| Compound | Symmetry | System | experiment | Method | Remark | Result |
|---|---|---|---|---|---|---|
| Pt3Cu4Al(11-20) slab | R3m | film thickness 4.1 Å | - | PBEsol | - | surface energy per unit area 1.9 J/m2 |
| Cs2K3NaI6 | Cm | - | - | HSE06 | doubtful: it includes the strain energy of another functional's geometry | energy relative to the composition-weighted average of CsK2I3 and CsNa2I3 in their P-3m1 forms 5.431 meV per atom |
| Nb3WV2C6 | Pm | Ta_{Nb} defect (site 3 of 3), 1/6 substitution | - | PET-MAD-S 1.6 (machine-learned potential) | - | substitution energy E_sub -0.1 eV |
| CuCdHgAlSe4 | I-4 | - | - | HSE06 | - | computed Eg 1.2 eV |
| SrMg3Cu8 | P3m1 | Zn substituting for Cu (next to 6 Cu, 3 Mg and 3 Sr), 1 in 24 | - | r²SCAN | - | near-Fermi-level density of states (DOS, window half-width ≈ 0.4 eV) 0.360 states/eV per atom |
| Pt3Au(110) slab | Pmmm | film thickness 11.4 Å | - | r²SCAN | - | work function φ 5.7 eV |
| Ta8Ga2AlGeC4 | Imm2 | - | - | PBEsol | - | formation energy from the elements -0.6 eV/atom |
| SnS | P212121 | (001) surface, 13.9 Å film | bulk SnS (α, orthorhombic): smallest direct gap 1.3 eV | r²SCAN | - | computed min. direct gap 1.342 eV |